Simulation summary

Calculations on an added oxygen atom in amorphous ZrB2 (single supercell, most stable site, Zr neighbour distances 2.15, 2.16, 2.16, 2.30, 2.49 Å) with r2SCAN (remark: a most stable site has a host atom moved to another place, and a lower one may have been missed; a learned potential made the glass) yield an AIM charge of O of -1.39 e, an approximate partial molar volume of oxygen (per atom) of 8.8 Å^3 and a Δr_max over all host atoms (found for B) of 1.70 Å.

With r2SCAN, we obtain for an O atom (bonded to 1 Si at 1.64 Å and 2 Hf at 2.08 to 2.20 Å; bonded to the added Si; 4.3 Å into the amorphous HfO2 from the electrode's outer plane) at Si on Hf's site (3.0 Å into the amorphous HfO2 from the electrode's outer plane) in a stack of amorphous HfO2 between TaN(001) electrodes with 4.8 more O per nm² (remark: one small model of the interface; the stack has a lower, rebuilt form; includes a wider rearrangement of the stack) a topological (Bader) charge of O in the ground state of -1.53 e and an on-site electron population difference, core-hole state minus ground state, in bands within ~1 eV of EF of 0.00.

With r2SCAN, we obtain for a Hf atom occupying a Ge lattice site neighboring an interstitial H atom in alpha-quartz germanium(IV) oxide (P3121, no. 152) (q = +1) a Bader charge on a single O atom at 3.4 Å from the defect centre of -1.25 e, a Bader charge on a single Ge atom at 3.5 Å from the defect centre of 2.51 e, a Bader charge on a single O atom at 3.6 Å from the defect centre of -1.25 e, a Bader charge on a single Ge atom at 3.7 Å from the defect centre of 2.52 e, a Bader charge on a single O atom at 3.9 Å from the defect centre of -1.26 e and a Bader charge on a single Ge atom at 4.3 Å from the defect centre of 2.53 e.

With r2SCAN, we obtain for a S atom occupying an O lattice site neighboring an interstitial Li atom in monoclinic hafnium(IV) oxide (defect charge +1, O site with CN = 3, host d(O–Hf) = 2.04–2.14 Å) a q_Bader(O) for one atom 3.9 Å from the defect center (lower of 2 distinct values at this distance) of -1.36 e, a partial charge q from Bader analysis of one O atom 3.9 Å away from the defect center, the higher in signed value of 2 types there of -1.28 e, a Bader charge on a single O atom at 4.0 Å from the defect centre of -1.33 e and a Bader charge on a single Hf atom at 4.1 Å from the defect centre of 2.64 e.

With r2SCAN on r2SCAN+rVV10 geometries, we obtain for an O atom (in CH4AlO; bonded to H and Al, and to La of the surface; accepting 2 H bonds from O) of the adsorbed product of the step O-AlMe2* + H2O → O-AlMe(OH)* + CH4 (earlier: AlMe3 monomer binds at O-H and loses Me as CH4) on hydroxyl-covered hexagonal La2O3(0001) bearing 10.0 OH groups per square nanometer (0.83 nm⁻² coverage) (remark: one of several forms of this termination; the surface is metastable, as it has a lower form; the product may have lower forms; a little less sure, as it converged slowly) a QTAIM charge of O in the presence of the core hole, including the hole's charge of -0.84 e and a Bader electron gain ΔN of the adsorbate in response to core ionization (overestimates the transferred charge) of 0.15.

Calculations on a surface O atom (bonded to H and 2 Zr, and to Hf of the adsorbate; 0.2 Å below the adsorbate-free surface's top heavy atom) beside the adsorbed product of the step O-H* + O-HfCl3* → (O)2HfCl2* + HCl (earlier: HfCl4 binds at O-H and loses Cl as HCl) on hydroxylated (-111) surface of monoclinic ZrO2 with 4.5 bridging OH groups per nm² (0.75 nm⁻² coverage) with r2SCAN on r2SCAN+rVV10 geometries (remark: the product may have lower forms) yield a Q_Bader of O (ground state) of -1.31 e and a QTAIM charge of O in the presence of the core hole, including the hole's charge of -0.88 e.

Calculations on a surface O atom (bonded to 5 Al; 2.2 Å below the adsorbate-free surface's top heavy atom; one of 2 alike) beside intact adsorbed SnCl4 on bare alpha-Al2O3 (0001) (0.73 nm⁻² coverage) with r2SCAN on r2SCAN+rVV10 geometries (remark: partly dissociated, with a bond stretched by over 18%; at best metastable, as a reacted form is lower) yield a Q_Bader of O (ground state) of -1.70 e, a QTAIM charge of O in the presence of the core hole, including the hole's charge of -0.99 e and an initial-state O 1s CLS range over like atoms (max − min) of 0.20 eV.

Calculations on a S atom occupying an O lattice site neighboring an interstitial Li atom in β-gallium sesquioxide (C2/m, no. 12) (defect charge +1, O site with CN = 3, host d(O–Ga) = 1.84–1.94 Å) with r2SCAN yield a Bader charge on a single O atom at 3.5 Å from the defect centre of -1.29 e, a Bader charge on a single Ga atom at 3.8 Å from the defect centre of 1.90 e, a Bader charge on a single Ga atom at 3.9 Å from the defect centre of 1.89 e, a Bader charge on a single O atom at 4.0 Å from the defect centre of -1.30 e and a Bader charge on a single O atom at 4.9 Å from the defect centre of -1.30 e.

With r2SCAN on r2SCAN+rVV10 geometries, we obtain for an O atom (in C3H6O; bonded to C, and to Si of the surface) of reacted acetone (turned into C4H9O (with CH3 from the slab, on Si)) on amorphous SiO2 slab with 2.1 –OSiMe3/nm² and 2.1 OH/nm² on its surface (0.69 nm⁻² coverage) (remark: one small patch, and a learned potential made the glass; the surface is metastable, as it has a lower form; other products may be lower) a Q_Bader of O (ground state) of -1.41 e, a QTAIM charge of O in the presence of the core hole, including the hole's charge of -0.80 e and a Bader electron gain ΔN of the adsorbate in response to core ionization (overestimates the transferred charge) of 0.34.

With r2SCAN on r2SCAN+rVV10 geometries, we obtain for a surface O atom (bonded to H and Zn, and to Zr of the adsorbate; accepting an H bond from O; 0.1 Å above the adsorbate-free surface's top heavy atom) beside the adsorbed product of the step O-H* + Zr(NMe2)4 → O-Zr(NMe2)3* + HNMe2 on hydroxylated wurtzite ZnO(10-10), with 3.0 terminal OH, 3.0 bridging OH and 3.0 H2O per nm² of surface (0.75 nm⁻² coverage) (remark: the product may have lower forms) a Q_Bader of O (ground state) of -1.36 e and a QTAIM charge of O in the presence of the core hole, including the hole's charge of -0.85 e.

Calculations on an O atom (in CHO2, which has no bond to the surface; bonded to C; accepting 2 H bonds from N; one of 2 alike) of reacted HCOOH (split into CHO2 (with no bond to the surface) and H (on N)) on GaN(0001), with NH2 on three in four of the top Ga atoms and NH3 on the rest (coverage 0.95 per nm²) with r2SCAN on r2SCAN+rVV10 geometries (remark: the slab has an unscreened polarization field; other products may be lower) yield a Q_Bader of O (ground state) of -1.26 e, a QTAIM charge of O in the presence of the core hole, including the hole's charge of -0.70 e, a Bader electron gain ΔN of the adsorbate in response to core ionization (overestimates the transferred charge) of 0.12 and an initial-state O 1s CLS range over like atoms (max − min) of 0.22 eV.

With r2SCAN, we obtain for a Pt atom occupying a Ti lattice site in antiferrodistortive strontium titanium trioxide (charge 0, atom: O with 1 Ti at 1.94 Å, 1 Pt at 1.99 Å and 4 Sr at 2.66 to 2.89 Å, 2.0 Å from the defect) a QTAIM atomic charge of O in the ground state of -1.18 e and a Bader charge difference Δq of O (defective minus pristine crystal) of 0.13 e.

With r2SCAN on r2SCAN+rVV10 geometries, we obtain for an O atom (bonded to H and C) of intact adsorbed phenol on adsorbate-free Si(100) with buckled Si-Si dimers in a p(2×2) arrangement (0.85 nm⁻² coverage) a Q_Bader of O (ground state) of -1.22 e, a QTAIM charge of O in the presence of the core hole, including the hole's charge of -0.77 e and a Bader electron gain ΔN of the adsorbate in response to core ionization (overestimates the transferred charge) of 0.27.

Calculations on a Ga atom occupying an In lattice site neighboring a N atom occupying an O lattice site in bixbyite diindium trioxide (Ia-3, no. 206) (defect charge +1, In site with CN = 6, host d(In–O) = 2.13–2.23 Å) with r2SCAN yield a Bader charge on a single O atom at 4.5 Å from the defect centre of -1.28 e.

With r2SCAN on r2SCAN+rVV10 geometries, we obtain for an O atom (in C4H10AlO; bonded to C and Al; accepting an H bond from N) of the adsorbed product of the step N-H* + AlMe2(OiPr) → N-AlMe(OiPr)* + CH4 on TiN(111), with a full layer of NH in the places of the next N (coverage 1.08 per nm²) (remark: an idealized termination; the product may have lower forms; the hole is probably overscreened in this small cell) a QTAIM charge of O in the presence of the core hole, including the hole's charge of -0.79 e and a Bader electron gain ΔN of the adsorbate in response to core ionization (overestimates the transferred charge) of 0.24.

Calculations on a W atom occupying a Hf lattice site neighboring an Y atom occupying a Hf lattice site in hafnium zirconate (Pc, no. 7) (polar orthorhombic phase, alternating Hf/Zr (001) layers, charge state +1) with r2SCAN yield a Bader charge on a single O atom at 0.9 Å from the defect centre of -1.12 e, a Bader charge on a single O atom at 2.1 Å from the defect centre of -1.32 e, a Bader charge on a single O atom at 2.4 Å from the defect centre of -1.33 e, an average partial charge from Bader analysis of 2 oxygen atoms 2.5 Å away from the defect center of -1.24 e, a Bader charge on a single O atom at 2.6 Å from the defect centre of -1.29 e and a Bader charge on a single O atom at 3.0 Å from the defect centre of -1.36 e.

With r2SCAN on r2SCAN+rVV10 geometries, we obtain for a surface O atom (bonded to 3 Cu, and to C of the adsorbate; 0.2 Å below the adsorbate-free surface's top heavy atom) beside intact adsorbed hexafluoroacetylacetone (enol) on clean Cu2O(111) surface (0.81 nm⁻² coverage) (remark: another termination may be more stable; the surface is metastable, as it has a lower form; includes a rearrangement of the slab; at best metastable, as a reacted form is lower) a Q_Bader of O (ground state) of -1.08 e and a QTAIM charge of O in the presence of the core hole, including the hole's charge of -0.71 e.

Calculations on an O atom (bonded to C, and to Zn of the surface; accepting an H bond from O) of intact adsorbed acetylacetone (enol) on bare zinc-blende ZnS(110) (0.82 nm⁻² coverage) with r2SCAN on r2SCAN+rVV10 geometries (remark: less sure, as electrons probably drifted into a level that the hole pulls down) yield a QTAIM charge of O in the presence of the core hole, including the hole's charge of -0.74 e and a Bader electron gain ΔN of the adsorbate in response to core ionization (overestimates the transferred charge) of 0.17.

With r2SCAN on r2SCAN+rVV10 geometries, we obtain for an O atom (bonded to 3 Ta of the surface) of reacted HCOOH (split into CH2O (on Ta) and O (on Ta)) on bare θ-TaN(0001), ending in Ta (1.12 nm⁻² coverage) (remark: the surface is metastable, as it has a lower form; other products may be lower) a Q_Bader of O (ground state) of -1.18 e, a QTAIM charge of O in the presence of the core hole, including the hole's charge of -0.77 e and a Bader electron gain ΔN of the adsorbate in response to core ionization (overestimates the transferred charge) of 0.61.

With r2SCAN on r2SCAN+rVV10 geometries, we obtain for a surface O atom (bonded to Ge, and to W of the adsorbate; level with the adsorbate-free surface's top heavy atom) beside the adsorbed product of the step O-H* + WF6 → O-WF5* + HF on (OH + H)/Ge(100)-(2×1) (one pair per dimer, all OH on one side of the row) (0.78 nm⁻² coverage) (remark: the product may have lower forms; less sure, as electrons probably drifted into a level that the hole pulls down) a QTAIM charge of O in the presence of the core hole, including the hole's charge of -0.69 e.

With r2SCAN, we obtain for a vacant Zr site neighboring an interstitial H atom in zirconium(IV) silicate (I41/amd, no. 141) (q = -1) a Bader charge on a single O atom at 3.6 Å from the defect centre of -1.49 e, a Bader charge on a single Si atom at 3.6 Å from the defect centre of 3.17 e, a Bader charge on a single O atom at 3.7 Å from the defect centre of -1.49 e and a Bader charge on a single Zr atom at 3.8 Å from the defect centre of 2.73 e.

With r2SCAN on r2SCAN+rVV10 geometries, we obtain for a surface O atom (bonded to Ga, Zn and In, and to Hf of the adsorbate; 1.9 Å below the adsorbate-free surface's top heavy atom) beside the adsorbed product of the step O-HfCl3* + H2O → O-HfCl2(OH)* + HCl (earlier: HfCl4 binds at O-H and loses Cl as HCl) on amorphous InGaZnO4 with 6.9 OH per nm² (coverage 0.86 per nm²) (remark: one small patch, and a learned potential made the glass; the surface is metastable, as it has a lower form; the product may have lower forms) a Q_Bader of O (ground state) of -1.31 e and a QTAIM charge of O in the presence of the core hole, including the hole's charge of -0.82 e.

With r2SCAN, we obtain for an Ag atom occupying a Ti lattice site in rutile (titanium(IV) oxide) (charge -3, atom: O with 2 Ti at 1.82 to 1.85 Å and 1 Ag at 2.27 Å, 2.3 Å from the defect) a QTAIM atomic charge of O in the ground state of -1.08 e and a Bader charge difference Δq of O (defective minus pristine crystal) of 0.09 e.

Calculations on a Hf atom occupying an Y lattice site neighboring a Si atom occupying an Y lattice site in cubic yttrium sesquioxide (defect charge 0, Y site with CN = 6, host d(Y–O) = 2.25–2.33 Å) with r2SCAN yield a Bader charge on a single O atom at 4.7 Å from the defect centre of -1.46 e, a Bader charge on a single Y atom at 4.8 Å from the defect centre of 2.17 e and a Bader charge on a single O atom at 4.9 Å from the defect centre of -1.45 e.